Calculated properties

According to rev-vdW-DF2, Mo2SSe3 (space group Imm2, No. 44) ((010)-plane biaxial strain: +2%) has an average volume per atom of 20.5 Å^3/atom.